Computed values

Compound & Space group & Case & Method & Remark & Result \\
\hline
cubic diamond (C) & - & Mg–vacancy pair, q = -3, S = 1/2, approximately Ci symmetry & HSE06 & - & net spin on all the C atoms 0.98 electrons; net spin on all the Mg atoms 0.03 electrons \\
4H-SiC & P63mc & complex of a Si antisite on the C site and a Ti dopant on a Si site, 4H polytype, q = -1, S = 1/2, kk configuration on C and Si sites, near-Cs symmetry & HSE06 & - & net spin on all the C atoms 0.16 electrons; net spin on all the Si atoms 0.19 electrons; net spin on all the Ti atoms 0.65 electrons \\
monoclinic ZrO2 & - & complex of a C dopant on an O site and a Sc dopant on a Zr site, net charge 0, electron spin 1/2, host O site with 3 bonds to Zr averaging 2.09 Å, symmetry close to C1 & PBEsol on HSE06 geometries & this charge is never the stable one & net spin on all the C atoms 0.57 electrons; net spin on all the O atoms 0.26 electrons; net spin on all the Sc atoms 0.04 electrons; net spin on all the Zr atoms 0.13 electrons \\